First-principles data

compound	space group	system	theory	remark	result
monoclinic ZrSnSSe₃	No. 8	(100) biaxial strain, ε∥ = +1.6%, ε⊥ = 0	rVV10	-	electronic DOS in a window of about ±0.2 eV centered on the Fermi energy 0.296 states/eV per atom; total energy per atom referenced to zero strain 4.606 meV atom⁻¹; average in-plane stress (tensile positive) 1.690 GPa
orthorhombic Ti₂CrPt	No. 40	-	PBEsol	not the ground state	electronic DOS in a window of about ±0.2 eV centered on the Fermi energy 0.966 states/eV per atom; spin polarization near the Fermi level 20.43 %; largest local spin magnetic moment μ_spin 1.061 μB
La4InGaN2	P-6m2	-	r²SCAN	-	electronic DOS in a window of about ±0.2 eV centered on the Fermi energy 0.937 states/eV per atom; Voigt–Reuss–Hill shear modulus 11.87 GPa; Young's modulus (Voigt–Reuss–Hill average) 33.52 GPa; elastic tensor component C11 71.53 GPa; elastic tensor component C12 60.43 GPa; elastic tensor component C13 52.55 GPa
orthorhombic Sc₄P₃S	No. 65	-	PBEsol	-	electronic DOS in a window of about ±0.2 eV centered on the Fermi energy 0.212 states/eV per atom
cubic Lu₃PbC	No. 221	fixed Lu₃SnC cell	r²SCAN	-	electronic DOS in a window of about ±0.2 eV centered on the Fermi energy 0.411 states/eV per atom; Voigt–Reuss–Hill shear modulus 72.92 GPa; Young's modulus (Voigt–Reuss–Hill average) 175.8 GPa; elastic tensor component C11 213.5 GPa; elastic tensor component C12 42.69 GPa; elastic tensor component C44 65.61 GPa
orthorhombic MnCoZn₄	No. 71	fixed MnRuZn₄ cell	PBEsol	-	electronic DOS in a window of about ±0.2 eV centered on the Fermi energy 0.404 states/eV per atom; spin polarization near the Fermi level -13.36 %; largest local spin magnetic moment μ_spin 3.433 μB
tetragonal Tl₂Sc₂Bi₂S	No. 139	-	optB88-vdW	-	electronic DOS in a window of about ±0.2 eV centered on the Fermi energy 0.226 states/eV per atom
tetragonal Ti₄CrMoNi₂	No. 123	-	r2SCAN+rVV10	-	electronic DOS in a window of about ±0.2 eV centered on the Fermi energy 0.875 states/eV per atom
cubic NbIr₂Al	No. 225	-	MS1	-	electronic DOS in a window of about ±0.2 eV centered on the Fermi energy 1.333 states/eV per atom; average band velocity magnitude at EF 2.427 10⁵ m/s
monoclinic CoTi₂Te₄	No. 12	-	HSE06	-	electronic DOS in a window of about ±0.2 eV centered on the Fermi energy 0.536 states/eV per atom
monoclinic Ta₂PdS₆	No. 12	ε_biax = -0.75% in the (001) plane	rVV10	-	electronic DOS in a window of about ±0.2 eV centered on the Fermi energy 0.140 states/eV per atom; total energy per atom referenced to zero strain 0.870 meV atom⁻¹; average in-plane stress (tensile positive) -0.908 GPa
tetragonal HfNi₂Al₅	No. 139	-	SCAN	-	electronic DOS in a window of about ±0.2 eV centered on the Fermi energy 0.295 states/eV per atom
cubic NdVO₃	No. 221	-	PBEsol+U+SOC	-	electronic DOS in a window of about ±0.2 eV centered on the Fermi energy 0.836 states/eV per atom; largest absolute orbital contribution to an atom's magnetic moment 2.734 μB
Ta2Se	P4/nmm	-3% biaxial strain in the (001) plane, other dimensions held	r2SCAN+D3(BJ)	-	electronic DOS in a window of about ±0.2 eV centered on the Fermi energy 0.642 states/eV per atom; average in-plane stress (tensile positive) -13.29 GPa
cubic Pd₃In	No. 221	ε_biax = +3.6% in the (110) plane	r²SCAN	-	electronic DOS in a window of about ±0.2 eV centered on the Fermi energy 0.733 states/eV per atom; average band velocity magnitude at EF 3.823 10⁵ m/s; total energy per atom referenced to zero strain 27.11 meV atom⁻¹; average in-plane stress (tensile positive) 7.358 GPa
tetragonal CrMoO₆	No. 123	at 5 GPa	LDA	-	electronic DOS in a window of about ±0.2 eV centered on the Fermi energy 0.473 states/eV per atom
MnCo7	Fm-3m	-1% biaxial strain in the (001) plane	LAK	-	electronic DOS in a window of about ±0.2 eV centered on the Fermi energy 0.538 states/eV per atom; spin polarization near the Fermi level -56.04 %; largest local spin magnetic moment μ_spin 3.257 μB
ZrTa2Fe3	P4/mmm	+1.2% biaxial strain in the (001) plane	MN15-L	-	electronic DOS in a window of about ±0.2 eV centered on the Fermi energy 0.685 states/eV per atom; spin polarization near the Fermi level 11.95 %; largest local spin magnetic moment μ_spin 2.503 μB
trigonal LaAlSi₂	No. 164	-	LDA	-	electronic DOS in a window of about ±0.2 eV centered on the Fermi energy 0.316 states/eV per atom
rhombohedral AgCu	No. 166	uniaxial strain ∥ [0001]: +1.5%	PBEsol	-	electronic DOS in a window of about ±0.2 eV centered on the Fermi energy 0.285 states/eV per atom; average band velocity magnitude at EF 12.19 10⁵ m/s; total energy per atom referenced to zero strain 1.893 meV atom⁻¹; uniaxial stress (+ tensile, − compressive) 2.748 GPa
orthorhombic Ta₆Te₃S	No. 38	at 6 GPa	rev-vdW-DF2	-	electronic DOS in a window of about ±0.2 eV centered on the Fermi energy 0.618 states/eV per atom
cubic TiRuRhTl	No. 216	fixed TiRuRhAl cell	r²SCAN	-	electronic DOS in a window of about ±0.2 eV centered on the Fermi energy 0.142 states/eV per atom; Voigt–Reuss–Hill shear modulus 119.1 GPa; Young's modulus (Voigt–Reuss–Hill average) 322.7 GPa; elastic tensor component C11 480.6 GPa; elastic tensor component C12 313.3 GPa; elastic tensor component C44 151.0 GPa
tetragonal LaFeSi	No. 129	ε_biax = +3% in the (100) plane	r²SCAN	-	electronic DOS in a window of about ±0.2 eV centered on the Fermi energy 0.918 states/eV per atom; total energy per atom referenced to zero strain 12.36 meV atom⁻¹; average in-plane stress (tensile positive) 3.010 GPa
tetragonal Gd₂BiO₂	No. 139	-	LDA+U+SOC	-	electronic DOS in a window of about ±0.2 eV centered on the Fermi energy 0.137 states/eV per atom; largest local spin magnetic moment μ_spin 6.819 μB; largest absolute orbital contribution to an atom's magnetic moment 0.014 μB
NbPd2	Immm	at 12 GPa	HSE12s	-	electronic DOS in a window of about ±0.2 eV centered on the Fermi energy 0.463 states/eV per atom; average band velocity magnitude at EF 7.055 10⁵ m/s
tetragonal Rh₄CuAl₅	No. 123	ε_biax = -1.2% in the (001) plane	r²SCAN	doubtful	electronic DOS in a window of about ±0.2 eV centered on the Fermi energy 0.213 states/eV per atom
tetragonal NbNi	No. 123	fixed NbPd cell	LAK	-	electronic DOS in a window of about ±0.2 eV centered on the Fermi energy 0.875 states/eV per atom; average band velocity magnitude at EF 4.627 10⁵ m/s; spin polarization near the Fermi level -7.93 %; largest local spin magnetic moment μ_spin 0.588 μB
orthorhombic Lu₄SeS₃	No. 65	fixed Sc₄SeS₃ cell	optPBE-vdW	-	electronic DOS in a window of about ±0.2 eV centered on the Fermi energy 0.332 states/eV per atom
TaW2Al	Fm-3m	-	BEEF-vdW	-	electronic DOS in a window of about ±0.2 eV centered on the Fermi energy 0.994 states/eV per atom; average band velocity magnitude at EF 4.008 10⁵ m/s
cubic vanadium metal	No. 223	-	MS2	-	electronic DOS in a window of about ±0.2 eV centered on the Fermi energy 1.249 states/eV per atom
MoCr4Zn	F-43m	-	HSE06	-	electronic DOS in a window of about ±0.2 eV centered on the Fermi energy 0.274 states/eV per atom; Voigt–Reuss–Hill shear modulus 111.8 GPa; Young's modulus (Voigt–Reuss–Hill average) 291.7 GPa; elastic tensor component C11 365.4 GPa; elastic tensor component C12 189.3 GPa; elastic tensor component C44 131.2 GPa
LaWO4	Cmmm	-	TASK	-	electronic DOS in a window of about ±0.2 eV centered on the Fermi energy 0.383 states/eV per atom